Simulation summary

When Ni₃Pd₃Co(010) surface (Imm2, #44) (thickness t = 8.9 Å) is calculated with r²SCAN, the density of states within about 0.2 eV of the Fermi energy is 0.968 states/eV per atom, the spin polarization P close to the Fermi level is -69.54 % and the largest local magnetic moment (spin contribution) is 2.164 Bohr magnetons.

When PtPd₃Ge₂(001) surface (C2/c, #15) (thickness t = 7.6 Å) is calculated with PBEsol, the density of states within about 0.2 eV of the Fermi energy is 0.390 states/eV per atom.

We ran r²SCAN on CuY₂La(110) surface (P4/mmm, #123) (thickness t = 9.9 Å) and found that its density of states within about 0.2 eV of the Fermi energy is 1.151 states/eV per atom.

We ran rev-vdW-DF2 on Al₄Sc₅La (P4/mmm, #123) and found that its density of states within about 0.2 eV of the Fermi energy is 0.584 states/eV per atom.

When the (010) surface of Ca2RuSi2 (C2/m) (8.5 Å film) is calculated with r2SCAN+rVV10, the density of states within about 0.2 eV of the Fermi energy is 0.426 states/eV per atom.

We ran HSE12s+SOC on the (100) surface of Nb2In5 (P4/mbm) (5.0 Å film) and found that its density of states within about 0.2 eV of the Fermi energy is 0.569 states/eV per atom.

When the (100) surface of ZrMoN (P4/nmm) (8.0 Å film) is calculated with PBEsol, the density of states within about 0.2 eV of the Fermi energy is 0.723 states/eV per atom.

We ran r²SCAN on Cu₄Ni₂Ca(100) surface (I4/mmm, #139) (thickness t = 9.3 Å) and found that its density of states within about 0.2 eV of the Fermi energy is 0.638 states/eV per atom.

We ran PBEsol on a film, in (001) orientation, of Co₇Nb₂ (thickness ≈ 12 Å, Ru substituted for the outermost Co) and found that its density of states within about 0.2 eV of the Fermi energy is 1.235 states/eV per atom, its spin polarization P close to the Fermi level is -21.46 % and its largest local magnetic moment (spin contribution) is 0.901 Bohr magnetons.

When In₄AuRh(101) surface (P4/mmm, #123) (thickness t = 14.8 Å) is calculated with PBEsol (remark: doubtful), the density of states within about 0.2 eV of the Fermi energy is 0.484 states/eV per atom.

We ran LDA on ZnFeTi₄(110) surface (P4/mmm, #123) (thickness t = 6.2 Å) and found that its density of states within about 0.2 eV of the Fermi energy is 1.369 states/eV per atom, its spin polarization P close to the Fermi level is 8.13 % and its largest local magnetic moment (spin contribution) is 0.219 Bohr magnetons.

When the (001) surface of Y3AlSe2 (Immm) (6.3 Å film) is calculated with r2SCAN+rVV10 (remark: doubtful: the average over energy may be far from the value at the Fermi level itself, and can even change the other way), the density of states within about 0.2 eV of the Fermi energy is 0.371 states/eV per atom.

When Cr₅V₃(110) surface (P4/mmm, #123) (thickness t = 4.0 Å) is calculated with HSE06, the density of states within about 0.2 eV of the Fermi energy is 0.991 states/eV per atom.

When the (110) surface of MgScCu2 (Fm-3m) (8.9 Å film) is calculated with optB88-vdW, the density of states within about 0.2 eV of the Fermi energy is 0.771 states/eV per atom.

When the (111) surface of Mg2Sc6N (Fm-3m) (20.9 Å film) is calculated with r²SCAN, the density of states within about 0.2 eV of the Fermi energy is 0.984 states/eV per atom.

When Sn₆AuPdSb₂ (C2, #5) is calculated with MGGAC (remark: doubtful), the density of states within about 0.2 eV of the Fermi energy is 0.359 states/eV per atom.

We ran PBEsol on Ga₃ZnY(100) surface (I4mm, #107) (thickness t = 6.2 Å) (remark: doubtful) and found that its density of states within about 0.2 eV of the Fermi energy is 0.588 states/eV per atom.

When GaZn₂La₃(100) surface (Cmmm, #65) (thickness t = 10.5 Å) is calculated with mBEEF, the density of states within about 0.2 eV of the Fermi energy is 0.829 states/eV per atom.

We ran LDA on Ir₈Nb(110) surface (I4/mmm, #139) (thickness t = 5.8 Å) and found that its density of states within about 0.2 eV of the Fermi energy is 1.210 states/eV per atom.

When Pt₂GeSn(100) surface (Pmmn, #59) (thickness t = 6.0 Å) is calculated with r2SCAN+SOC, the density of states within about 0.2 eV of the Fermi energy is 0.390 states/eV per atom.

We ran PBEsol on Ga₂Pt₂Rh(112̄0) surface (P3̄m1, #164) (thickness t = 8.2 Å) and found that its density of states within about 0.2 eV of the Fermi energy is 0.508 states/eV per atom.

When Ba₂As(110) surface (Fm3̄m, #225) (thickness t = 16.4 Å) is calculated with r2SCAN+SOC, the density of states within about 0.2 eV of the Fermi energy is 0.744 states/eV per atom.

When the (010) surface of La3Pt4Ge2 (C2/m) (6.5 Å film) is calculated with PBEsol, the density of states within about 0.2 eV of the Fermi energy is 0.847 states/eV per atom.

We ran PBEsol on Al₅Pt₄Rh(101) surface (P4/m, #83) (thickness t = 8.5 Å) and found that its density of states within about 0.2 eV of the Fermi energy is 0.397 states/eV per atom.